DFT results

We ran DFT (r2SCAN) on tetragonal SrIrGe₃ [I4mm] and found that its r2SCAN resistivity of a square wire of width 8 nm at room temperature is 34.6 μΩ cm.
When orthorhombic LiYCu₂Ga₂ [Cmmm] is calculated with DFT (r2SCAN), the r2SCAN resistivity of a square wire of width 8 nm at room temperature is 25.3 μΩ cm.
We ran DFT (r2SCAN) on rhombohedral Ti₅Al₂C₃ [R3̄m] and found that its r2SCAN resistivity of a square wire of width 8 nm at room temperature is 20.6 μΩ cm.
We ran DFT (r2SCAN) on orthorhombic Ti₂TcB₄ [Imm2] and found that its r2SCAN resistivity of a square wire of width 8 nm at room temperature is 38.3 μΩ cm.
When rhombohedral LaHfN₂ [R3̄m] is calculated with DFT (r2SCAN), the r2SCAN resistivity of a square wire of width 8 nm at room temperature is 33.1 μΩ cm.
When orthorhombic Pd₃In [Pmmn] is calculated with DFT (r2SCAN), the r2SCAN resistivity of a square wire of width 8 nm at room temperature is 20.1 μΩ cm.
We ran DFT (r2SCAN) on orthorhombic NbNiB [Cmcm] and found that its r2SCAN resistivity of a square wire of width 8 nm at room temperature is 33.6 μΩ cm.
We ran DFT (r2SCAN) on tetragonal La₂ThIn [P4/mmm] and found that its r2SCAN resistivity of a square wire of width 8 nm at room temperature is 135.0 μΩ cm.
We ran DFT (r2SCAN) on Nb3N4 [I-4m2] and found that its r2SCAN resistivity of a square wire of width 8 nm at room temperature is 111.3 μΩ cm.
We ran DFT (r2SCAN) on hexagonal LaPt₅ [P6/mmm] and found that its r2SCAN resistivity of a square wire of width 8 nm at room temperature is 19.4 μΩ cm.
We ran DFT (r2SCAN) on hexagonal Hf₂CP [P6₃/mmc] and found that its r2SCAN resistivity of a square wire of width 8 nm at room temperature is 28.2 μΩ cm.
When rhombohedral Ac₂GeBr [R3̄m] is calculated with DFT (r2SCAN), the r2SCAN resistivity of a square wire of width 8 nm at room temperature is 73.1 μΩ cm.
We ran DFT (r2SCAN) on tetragonal LaIn₂Sn [P4/mmm] and found that its r2SCAN resistivity of a square wire of width 8 nm at room temperature is 28.7 μΩ cm.
We ran DFT (r2SCAN) on La3SnN [Pm-3m] and found that its r2SCAN resistivity of a square wire of width 8 nm at room temperature is 56.7 μΩ cm.
When Lu2PS [R-3m] is calculated with DFT (r2SCAN), the r2SCAN resistivity of a square wire of width 8 nm at room temperature is 32.3 μΩ cm.
When hexagonal Nb₂CP [P6₃/mmc] is calculated with DFT (r2SCAN), the r2SCAN resistivity of a square wire of width 8 nm at room temperature is 30.9 μΩ cm.
We ran DFT (r2SCAN) on Sc2H2S [P-3m1] and found that its r2SCAN resistivity of a square wire of width 8 nm at room temperature is 32.6 μΩ cm.
When ThPt [Cmcm] is calculated with DFT (r2SCAN), the r2SCAN resistivity of a square wire of width 8 nm at room temperature is 24.8 μΩ cm.
When orthorhombic YZn₂ [Imma] is calculated with DFT (r2SCAN), the r2SCAN resistivity of a square wire of width 8 nm at room temperature is 35.9 μΩ cm.
When tetragonal Ca₂PdH₄ [I4/mmm] is calculated with DFT (r2SCAN), the r2SCAN resistivity of a square wire of width 8 nm at room temperature is 23.0 μΩ cm.
When hexagonal Sc₂AsSe [P6₃/mmc] is calculated with DFT (r2SCAN), the r2SCAN resistivity of a square wire of width 8 nm at room temperature is 32.0 μΩ cm and the electron–phonon resistivity ρ_e-ph at room temperature times mass density is 131.2 μΩ cm g/cm³.
When rhombohedral Sc₂TiB₄H₂ [R3̄m] is calculated with DFT (r2SCAN), the r2SCAN resistivity of a square wire of width 8 nm at room temperature is 31.2 μΩ cm.
We ran DFT (r2SCAN) on Ni2BeZn2 [I4/mmm] and found that its r2SCAN resistivity of a square wire of width 8 nm at room temperature is 15.6 μΩ cm.
We ran DFT (r2SCAN) on tetragonal CaPdH₂ [P4/mmm] and found that its r2SCAN resistivity of a square wire of width 8 nm at room temperature is 11.0 μΩ cm.